## tantalum selenide (TaSe2), atomically thin sheet, biaxially strained in plane by +2%
DFT-r2SCAN results
work function: 5.61 eV

## CoVS2Br2, atomically thin sheet
revPBE results
remark: doubtful
work function: 5.26 eV

## SbNbSe4, sheet, +1.5% biaxial strain in its plane
DFT-PBE results
work function: 5.40 eV

## ZrSnS2Se2, atomically thin sheet
DFT-PBE results
remark: doubtful
work function: 5.92 eV

## SnSeTe, atomically thin sheet
DFT (LDA) results
work function: 5.50 eV

## YCI, atomically thin sheet
DFT (LDA) results
work function: 4.72 eV

## WMoO6, sheet, -3% biaxial strain in its plane
DFT-PBE results
remark: doubtful
work function: 7.86 eV

## VMoS4, sheet, on the lattice of NbMoS4
DFT-PBEsol results
work function: 6.08 eV

## GeSc2S2Te2, atomically thin sheet, biaxially strained in plane by +1%
DFT (LDA) results
remark: doubtful
work function: 5.57 eV

## zirconium telluride (ZrTe2), atomically thin sheet
DFT-r2SCAN results
remark: doubtful
work function: 4.96 eV

## vanadium tungsten selenide (VWSe4), atomically thin sheet
DFT-PBE results
remark: doubtful
work function: 5.33 eV

## VS2, sheet, +1.6% biaxial strain in its plane
DFT-PBEsol results
remark: doubtful: a missing or small moment may come from starting with too little spin, or none
work function: 5.53 eV